hybrid DFT (HSE06) predicts that rhombohedral AuClO (space group R3̄) has an electronic permittivity of 4.90, a refractive index of 2.21, a birefringence of 0.166, a reflectance below the gap of 0.143 and an electronic polarisability of 7.86 Å³ per formula unit.
hybrid DFT (HSE06) gives orthorhombic As₂InK₂Na (space group Ibam) an electronic permittivity of 6.47, a refractive index of 2.54, a birefringence of 0.423, a reflectance below the gap of 0.190 and an electronic polarisability of 26.6 Å³ per formula unit.
DFT (r2SCAN) predicts that Ca2InVO6 (space group P21/c) has an electronic permittivity of 5.58, an ionic permittivity of 44.8, a refractive index of 2.36, a birefringence of 0.051, a reflectance below the gap of 0.164 and an electronic polarisability of 16.9 Å³ per formula unit.
hybrid DFT (HSE06) predicts that monoclinic CuS₂Y (space group P2/m) has an electronic permittivity of 6.54, a refractive index of 2.56, a birefringence of 0.086, a reflectance below the gap of 0.192 and an electronic polarisability of 12.7 Å³ per formula unit.
hybrid DFT (HSE06) gives defect chalcopyrite Al₂CdS₄ an electronic permittivity of 4.55, a refractive index of 2.13, a birefringence of 0.026, a reflectance below the gap of 0.131 and an electronic polarisability of 20.6 Å³ per formula unit.
hybrid DFT (HSE06) predicts that triclinic Fe₃Mg₃O₁₆P₄ (space group P1) has an electronic permittivity of 2.59, a refractive index of 1.61, a birefringence of 0.043, a reflectance below the gap of 0.054 and an electronic polarisability of 26.8 Å³ per formula unit.
hybrid DFT (HSE06) gives Cs2SiP2 (space group Ibam) an electronic permittivity of 5.05, a refractive index of 2.25, a birefringence of 0.410, a reflectance below the gap of 0.148 and an electronic polarisability of 22.2 Å³ per formula unit.
DFT (r2SCAN) predicts that orthorhombic OsTe₂ (space group Pnnm) has an electronic permittivity of 16.3, an ionic permittivity of 6.95, a refractive index of 4.04, a birefringence of 0.383, a reflectance below the gap of 0.364 and an electronic polarisability of 13.9 Å³ per formula unit.